Crystal & Space group & Theory & Result \\
\hline
CoTaTe5 & Cmcm, No. 63 & r2SCAN+rVV10 & nearest-neighbour bond length d(Co–Te) 2.51 Å; nearest-neighbour bond length d(Ta–Te) 2.78 Å \\
CoPSb & P21/c, No. 14 & r²SCAN & m_e* at 10° from c 0.47 m0; effective mass of electrons at an angle of 10° to the normal of the (100) plane 1.3 m0; electron effective mass m_e* along the b direction 3.3 m0 \\
AgCl6RbSb & P312, No. 149 & r2SCAN+rVV10 shifted to the HSE06 gap & index of refraction at 589 nm for light polarized perpendicular to the c-axis 1.97; index of refraction for c-polarized light (589 nm) 1.85 \\
Mo4TiV3 & P4/mmm, No. 123 & r²SCAN & EFG tensor eigenvalue V_zz for Mo -1.58 ×10²¹ V/m²; EFG asymmetry parameter η at the Mo site 0.78; absolute value of eQV_zz/h at the molybdenum nucleus 0.842 MHz; Mo NQR frequency ν_NQR (highest line) 0.231 MHz \\
Co2Nb2Y & I4/mmm, No. 139 & r²SCAN & volume 18 A^3/atom \\
NbOsSb & F-43m, No. 216 & HSE06 & calculated band gap 0.9 eV \\
Sr2RhO5 & Pnma & r2SCAN shifted to the HSE06 gap & calculated absorption onset energy minus bandgap 0.05 eV; E_onset (direct absorption, α = 10/μm) 1.75 eV; α_dir(589 nm) 34 per μm; photovoltaic efficiency limit of a 0.5 μm film from direct optical transitions 29.2 % \\
C8H6BrN & P-1, No. 2 & r2SCAN+rVV10 & electron density-of-states effective mass 4.6 m0; effective density of states in the conduction band at 300 K 2.5e+20 cm^-3; energy of the next conduction band above the lowest one 0.16 eV; effective mass of a hole (m*_h) 5.3 m0; m_h* (DOS) 8.1 m0; 300 K effective density of valence-band states N_V 5.8e+20 cm^-3 \\
B6CeCr2 & Immm, No. 71 & r²SCAN & formation enthalpy -0.6 eV/atom \\
EuPd3 & Pm-3m & r²SCAN & elastic constant C11 148 GPa; elastic constant C12 94.6 GPa; elastic constant C44 53.7 GPa \\
B2FeLi3O6 & P-1, No. 2 & r2SCAN+U & largest magnetic moment from the spin density integrated over an atomic sphere 3.79 μB \\
ordered MnAs0.5P0.5 & P-6m2, No. 187 & r²SCAN & volume 16 A^3/atom \\